* unpassivated surface of amorphous InGaZnO4, etch step *GaF + HF(g) → *GaF-F + H (on 1 O), where F is shared with In (HF splitting its H-F bond; once the site has reacted with 1 HF), at a site with one Ga that starts bonded to O at 1.87, O at 1.89, O at 1.90, O at 1.94 and F at 2.20 Å, 1.16 nm² cell: r²SCAN+rVV10 (remark: one patch of a glass that a learned potential made; the product is barely a minimum; the reference surface relaxed to a lower form) length of the new Ga-F bond in the product 2.11 Å
* Cu2Al3 (space group P-3m1), free-standing 0.62 nm diameter [10-10] nanowire, 15 atoms per repeat, as Al9Cu6, 300 K, current along the wire: PBEsol on rescaled r²SCAN geometries (remark: not checked against measurements; run without spin, though it may be magnetic) ballistic conductance 3.13 G₀, ballistic conductance per cross-sectional area 0.792 ×10¹⁵ S/m², ratio to the bulk's ballistic conductance per area 1.34, ratio to the bulk's conductivity (at the same constant relaxation time) 0.499
* Ti2N (space group P42/mnm), K migration by the vacancy mechanism, on Ti's site, paired with a vacancy of Ti: optB86b-vdW on r²SCAN geometries (remark: not checked against measurements; the host rearranges differently round the pair and the lone vacancy) solute-vacancy binding energy (positive if they attract) 1.58 eV
* hexafluoroacetylacetone (enol) adsorbed on a free monolayer of WSe2, adsorbed as the whole molecule, 0.66 per square nanometre: r²SCAN+rVV10 net Bader charge on the adsorbate -0.07 e, vacuum level shift on adsorption 0.04 eV
* bare Ni(111), ordered monolayer of the alkyne C20H38 (R-C≡CH → RCC* + ½ H2, R = octadecyl), 3.85 molecules per nm², 1 per cell: optB88-vdW on rev-vdW-DF2 geometries (remark: not checked against measurements; uncertain by about 0.2 μB) change in the ferromagnetic slab's spin moment on coating -1.3 μB per molecule
* Cu (space group Fm-3m), cleavage through a sheet of In on Cu sites in the (111) plane, 18.09 In per nm² or 1 per primitive cell of the plane, neutral cell, cut between atomic planes 2.06 Å apart: RPBE on rescaled r²SCAN geometries (remark: the same calculation in r2SCAN missed its lab check) change in the relaxed work of separation per In atom (its segregation energy from the crystal to the new surface, negative if it embrittles) -0.53 eV, relative change in the relaxed work of separation (from the pure crystal's) -65.7 %
* N(ads) on Rh(111) carrying 1.3 preadsorbed hfac ligands per square nanometre, 1.57 nm² cell, hfac: hexafluoroacetylacetonate: r²SCAN+rVV10//rev-vdW-DF2 (remark: the same calculation in rev-vdW-DF2 missed its lab check on clean surfaces; the slab's lower magnetic state isn't used) formation energy (against NH3(g) and H2(g)) 0.41 eV
* diamond cubic Si (space group Fd-3m), Au–Cr complex (Au_Si–Cr_i), charge 0, spin 3/2, about C3v symmetry, nucleus: Si with 4 Si at 2.36 to 2.42 Å and 1 Cr at 2.75 Å, 2.75 Å from the atom with the most spin, mean of 3 alike: r²SCAN on HSE06 geometries (remark: may be spin-contaminated; sensitive to the k-mesh) net spin on the atom (in its Voronoi cell) 0.043 electrons
* Bi_3 supported on non-terminated Ge(100) with a p(2×2) buckled-dimer structure, most stable configuration found, no reaction with the surface: GGA-PBEsol (remark: the same calculation in r2SCAN+rVV10 missed its lab check; may include a change of the surface itself) binding energy per atom against isolated adatoms (positive if bound) 0.42 eV, energy to detach one atom as an isolated adatom -0.02 eV, binding energy per atom against free atoms (positive if bound) 3.04 eV
* bilayer with SnSe2 below and ZrSSe above, AbC BaC stacking, ZrSSe layered S-Zr-Se from the bottom, stacking order: bottom → top, anions: uppercase, in-plane lattices: strained to match: DFT-LDA (remark: not checked against measurements) energy relative to AbC AcB stacking -19.82 meV per unit cell, interlayer spacing between the facing atomic planes 2.830 Å, electrostatic potential step (vacuum above minus below) -144.9 mV, interlayer shear mode of rigid layers 16.5 cm-1, interlayer breathing mode of rigid layers 34.9 cm-1
* single indium vacancy near the interface of fully strained In0.5Ga0.5As on (001)-oriented InP, 6.7 Å from interface 1 on the InP side, site with 4 P neighbors: r²SCAN (remark: one site in one model; one charge is only metastable; the defect moves or rebonds away from this site; the same calculation in HSE06 missed its lab check) transition level above valence band of In0.5Ga0.5As (+3/+1) -0.38 eV, transition level above valence band of In0.5Ga0.5As (+1/0) 0.57 eV, transition level above valence band of In0.5Ga0.5As (+1/-3) 0.36 eV
* α-quartz SiO2 (space group P3221), Hf on Si's site next to S on O's site, charge 0, atom: Hf with 3 O at 1.92 Å and 1 S at 2.37 Å, part of the defect: PBEsol ΔSCF on r²SCAN geometries (remark: such values missed their lab check, which had only other elements; the frozen core may make Hf's shifts 10 to 20% too large) core-level Hf 4f binding-energy shift (relative to Hf on Si's site at charge 0) -0.18 eV